MACE-MPA-0 (machine-learned potential) run on tetragonal Hf1 Ni1 Si2 in P4/mmm finished: B_0 = 175 GPa
CHGNet 0.3.0 (machine-learned potential) run on orthorhombic ordered W0.8Mo0.2N in Amm2, +2% [010] uniaxial strain finished: V/N = 10 Å3/atom
r2SCAN meta-GGA run on trigonal Ge6 Si5 Sn1 in P3m1, -3% biaxial strain parallel to (0001) finished: unit-cell edge length a = 3.853 Å, unit cell dimension c = 19.98 Å, D_calc = 4.493 g/cm^3, average distance from each atom to its closest neighbor = 2.387 Å, shortest Sn–neighbor distance in the first coordination shell = 2.511 Å, maximum distance from Sn to its first-shell neighbors = 2.626 Å
MACE-MPA-0 (machine-learned potential) run on orthorhombic Ir1 Pt1 Si2 in Pmn2_1 finished: lowest optical phonon frequency at Γ (imaginary shown as negative) = 52.82 cm^-1
HSE06 hybrid DFT run on cubic La2 O7 Si2 in Fd-3m, -0.8% [001] uniaxial strain finished: calculated direct gap E_g,dir = 5.495 eV
DFT-LDA run on AlB2N3 in P63/mmc finished: calculated energy band gap = 0.0 eV
HSE06 hybrid DFT run on hexagonal Ca1 Ge1 Hg1 Se3 in P-6 finished: calculated energy band gap = 1.2 eV
DFT-LDA run on rh-In2O3, applied [1-100]–[0001] shear of +3% finished: strain energy = 2.193 meV per atom, shear stress τ = 1.844 GPa
r2SCAN meta-GGA run on orthorhombic Al1 Co1 Hg1 O4 in Imma finished: largest local magnetic moment (spin contribution) = 0.000 Bohr magnetons
optB88-vdW run on InSb2AlN4 in P3m1 finished: V/N = 17 Å3/atom
PBE+D3(BJ) run on CuGaO2 in P3m1, -1% biaxial strain in the (0001) plane finished: net magnetic moment μ = 0.0 μB per atom
GGA-PBE run on rocksalt RbH in Fm-3m, -3% biaxial strain parallel to (001) finished: hole effective mass m_h* harmonically averaged over directions = 0.811 m_e